Calculated properties

When the gas-phase ion-pair formation e⁻ + BClI → BI⁺ + Cl⁻ + e⁻ is calculated with CCSD(T)//ωB97X-D3(BJ) (remark: not checked against measurements), the thermodynamic energy threshold E_thr at 0 K is 9.28 eV.
We ran r²SCAN on Ni diffusing by the vacancy mechanism in NTa (space group P-6m2) (on Ta's site, paired with a vacancy of Ta) and found that its Q_B(Ni, TS) from Bader charge analysis is 0.56 e, its magnetic moment of Ni at the transition state is 0.88 μ_B, its V_rel (saddle point) is -3.3 Å3, its nearest nickel-nitrogen distance at the transition state is 2.16 angstrom and its nearest nickel-tantalum distance at the transition state is 2.65 angstrom.
We ran r²SCAN+rVV10//rev-vdW-DF2 on CHCHCH adsorbed on the Mo (110) facet (remark: the same calculation in rev-vdW-DF2 missed its lab check) and found that its energy of formation from CH4(g) and H2(g) is 1.92 eV.
We ran optB88-vdW//rev-vdW-DF2 on the conversion of cyclo[CH(SiCl3)CHCHCHCH]* to cyclo[CH(SiCl2)CHCHCHCH]* + Cl* over Si-terminated t-MoSi2(112) (t = tetragonal) (remark: not checked against measurements; the surface itself rearranges) and found that its reaction energy for separately adsorbed reactants and products is -0.94 eV.
We ran LAK on r²SCAN geometries on an O atom (neighbours In at 2.05 Å (which has 3 O), In at 2.08 Å (6 O), In at 2.15 Å (5 O); 4.97 Å from the defect) at an O vacancy holding one H (charge 0; as H on metal; the missing O was bonded to 3 In; nearest metals In at 2.1 Å, In at 2.1 Å, In at 3.1 Å, In at 3.7 Å and Ga at 3.7 Å) in amorphous In-Ga-Zn oxide (In:Ga:Zn = 10:1:1) (remark: not checked against measurements; a learned potential made the glass; it may ionize in a larger cell; this form is never the stable one in HSE06) and found that its isotropic ¹⁷O hyperfine constant a_iso is -62.7 MHz, its principal value of A(¹⁷O) with the smallest magnitude is -55.2 MHz, its intermediate-magnitude principal component of the oxygen-17 hyperfine interaction is -55.7 MHz and its principal ¹⁷O hyperfine coupling constant of largest magnitude is -77.2 MHz.
When W segregated at the Σ7 (21-30)[0001] symmetric tilt grain boundary in hcp Ru (one solute atom per 0.61 nm²) is calculated with GGA-PBEsol (remark: the same calculation in r2SCAN missed its lab check), the solute segregation energy to the lowest-energy site from a substitutional site in bulk Ru (negative if bound) is -0.36 eV.
When the F interstitial (F_i) in GaInO4Zn (space group P2/m) (Ga and Zn ordered in rows, charge +2, spin 3/2, about Cs symmetry, nucleus: O with 2 Ga at 1.82 to 2.10 Å and 2 Zn at 2.14 to 2.17 Å, 2.32 Å from the atom with the most spin) is calculated with HSE06, the net p-electron spin within the atom's projector augmented-wave sphere is 0.285 electrons.
We ran transition-state theory on rev-vdW-DF2//r²SCAN+rVV10 (no better than guessing on published processes) on the initial uptake of tricarbonyl(trimethylenemethane)ruthenium after the inhibitor butylamine (100 Pa; a layer with a one-molecule gap in each cell wherever it stays) on uncovered TiN(100) compared with amorphous SiO2 having an OH density of 4.1 nm⁻² (precursor at 10 Pa) (remark: this method missed its lab check on sticking probabilities; first steps on ideal surfaces, not a film's selectivity; one patch of a glass that a learned potential made; the reference surface relaxed to a lower form; the slab has a lower form; this approach missed its lab check on selectivity; uptake on TiN(100) is rough) and found that its base-10 logarithm of the TiN(100)-to-SiO2 uptake rate ratio at 150 °C is -21.6.
When the elementary step SiI3N(C(CH3)(NCH3))(CH3)* → SiI3* + Me-amd* on NiSi(111) with mixed Ni/Si termination (Me-amd: N,N'-dimethylacetamidinate) is calculated with RPBE//rev-vdW-DF2 (remark: a lower, chelated state may have been missed; a lower path, on which other bonds change too, may exist; only an estimate, as no saddle converged; the reactant is unbound in this method, so this means little), the forward activation barrier from the adsorbed reactant is 0.88 eV.
We ran PBEsol on HSE06 geometries on Co replacing Ga (Co_Ga) in beta-Ga2O3 (space group C2/m) (charge +1, spin 1/2, on the Ga site with 6 O at a mean 2.00 Å, about Cs symmetry, nucleus: Ga with 6 O at 1.92 to 2.13 Å, 3.09 Å from the atom with the most spin, mean of 2 alike) (remark: the isotropic part lacks core polarization) and found that its isotropic hyperfine parameter a(⁶⁹Ga) is 5.60 MHz and its anisotropic part (A∥ − a_iso)/2 of the ⁶⁹Ga hyperfine interaction is 0.88 MHz.
We ran RPBE on r²SCAN+rVV10 geometries on isolated Bi atom on defective free-standing ML 1T-PtSe2 (one V_Se, upper Se sublayer) (remark: the same calculation in r2SCAN+rVV10 missed its lab check; may not be converged) and found that its depth of the deepest binding site below the free-atom energy (positive if bound) is 2.47 eV, its transition-state energy relative to the isolated atom, for passage through the sheet is 0.15 eV, its most favourable site energy, adatom on the perfect sheet taken as zero is -2.26 eV and its energy of the penetration transition state referenced to the adatom on the pristine sheet is 0.36 eV.
We ran PBE0-D3(BJ) on the gas-phase reaction ScCp2Br → ScCp2 + Br (remark: not checked against measurements) and found that its bond dissociation enthalpy (BDE) at 298 K is 418.9 kJ/mol and its ΔS of reaction at T = 298 K and p = 1 bar is 144 J/(mol K).